Calculated properties

- La$_{3}$Se$_{4}$ (R-3m): rVV10 incompressibility 35 GPa
- Mn14RuCo (P4/mmm): MACE-MPA-0 (machine-learned potential) incompressibility 131 GPa
- ZrFe2In (P4/mmm): DFT-LDA incompressibility 179 GPa
- RbMg$_{2}$Zn$_{2}$Bi$_{3}$ (R-3m): PET-MAD-S 1.6 (machine-learned potential) incompressibility 28 GPa